[rev-vdW-DF2] the reaction CH3NH2* → CH3* + NH2* on Al-terminated θ-CuAl2(001) (remark: this method missed its lab check): transition-state energy relative to the adsorbed reactant = 1.96 eV, transition-state level on the energy profile, with the gas-phase reactant as zero = 0.84 eV
[PBEsol] B1-phase Al0.75Sc0.25N with Ca occupying 2.08% and Zr occupying 2.08% of cation sites, cell and ions relaxed to zero stress, single Al34Sc12ZrCaN48 SQS cell (remark: not checked against measurements): a-axis lattice parameter = 4.204 Å
[rev-vdW-DF2//r²SCAN+rVV10] H-terminated GaN(0001) apart from the reaction site, reaction GaCH3(g) + NH2* → NH(GaH(CH3))* (insertion in a surface bond) at a surface Ga atom, θ(H) = 3/4, H adsorbed on a neighbouring Ga atom, in-plane cell area 1.05 nm² (remark: not checked against measurements; a higher saddle may lie on the way; the surface rearranged as it relaxed): activation barrier relative to the adsorbed state = 2.33 eV, relative energy of the transition state (zero = separated reactants) = -0.29 eV, activation energy for the back reaction = 1.43 eV
[ωB97X-D3(BJ)] gaseous ZnH(SMe)⁻, doublet, anion of: hydrido(methanethiolato)zinc: energy of zero-point vibrations = 1.175 eV, largest harmonic wavenumber = 3123 1/cm